triclinic GaAlSTeSe (space group P1, triclinic), ordered P1 structure with 43% unlike-atom pairs
functional: HSE06 hybrid DFT
E_rel (reference: P1 ordering, 71% unlike pairs): 4.757 meV atom⁻¹